* Zr2Al3C4 (space group P63/mmc), (0001) surface: DFT (r2SCAN) specific surface energy 1.71 J/m²
* ScHf5S8 (space group Cm), (11-1) surface, slab: large: BEEF-vdW, on RPBE's structures H adsorption energy (BEEF-vdW) -0.11 eV
* W5K3O15 (space group P4/mbm): DFT (r2SCAN) mass per unit volume 7.22 g/cc, energy relative to competing phases -8 meV atom⁻¹, cohesive energy E_c 6.07 eV atom⁻¹, N(E_F) 0.25 per eV per atom
* Sr2HfZrO6 (space group P21/c): DFT (r2SCAN) mass per unit volume 6.52 g/cc, energy relative to competing phases 0 meV atom⁻¹, cohesive energy E_c 6.89 eV atom⁻¹
* Cu2BeGeSe4 (space group I-4): HSE06 with spin-orbit coupling calculated E_g 1.33 eV
* HfZnBa2GeO3 (space group P4/nmm): DFT (r2SCAN) net spin moment 0.00 μB per atom
* AlZn2Ni4Ge (space group P4/mmm): DFT (r2SCAN) incompressibility 177 GPa
* NbCuLi2S4 (space group P-42m): DFT (r2SCAN) mass per unit volume 2.46 g/cc, energy relative to competing phases 32 meV atom⁻¹, cohesive energy E_c 4.26 eV atom⁻¹
* Na2Si2O5 (sodium disilicate) (space group I4/m): DFT (r2SCAN) mass per unit volume 2.42 g/cc, energy relative to competing phases 67 meV atom⁻¹, cohesive energy E_c 5.52 eV atom⁻¹ [experiment: Na2Si2O5 (monoclinic, P21/c): density = 2.6 g/cm³]
* Zr2IrAl3 (space group R-3m): DFT (r2SCAN) calculated E_g 0.00 eV
* Zn4Ca7Ge6 (space group Cmmm): DFT (r2SCAN) formation energy -0.62 eV atom⁻¹
* In2LaSrAs3 (space group P3m1): DFT (r2SCAN) calculated E_g 0.31 eV
* Ca3Cd2As2Se2 (space group Pnnm): DFT (r2SCAN) r2SCAN-calculated ε_inf 7.44
* MnAl (manganese aluminum) (space group I4_1/amd): DFT (r2SCAN) formation energy -0.29 eV atom⁻¹ [experiment: MnAl (phase not stated): formation enthalpy = -43.4 kJ/mol]
* RhCsGeSe2S2 (space group R3): DFT (r2SCAN) mass per unit volume 4.25 g/cc, energy relative to competing phases 43 meV atom⁻¹, cohesive energy E_c 3.73 eV atom⁻¹
* Zn2PtTa4 (112) (space group I4/mmm): DFT (r2SCAN) E_vac − E_F 4.12 eV
* MgTi2O4 (space group I41/a): r²SCAN+U V/N 11.2 Å³/atom
* Li17Mg18Ni4 (space group I4/mmm): DFT-PBEsol V/N 18.5 Å³/atom
* ReTeSeCl4 (space group I-4): HSE06+D3 formation energy -0.67 eV atom⁻¹
* Ta2Zn2O7 (space group C2/m): hybrid DFT (HSE06) calculated direct band gap 5.26 eV, calculated band gap including spin-orbit coupling 5.12 eV
* Au2RuV4 (space group I4/mmm): DFT (r2SCAN) shear modulus G 77 GPa, tensile modulus 203 GPa
* HfHg2B (space group P-3m1), (0001) surface: DFT (r2SCAN) specific surface energy 0.48 J/m²
* Pt6Y2K (space group P-3m1): DFT (r2SCAN) surface energy of the most stable facet and termination 0.30 J/m², work function Φ for the most stable facet and termination 1.52 eV
* Cd7Te6S (space group R3m): DFT (r2SCAN) r2SCAN-calculated ε_inf 7.40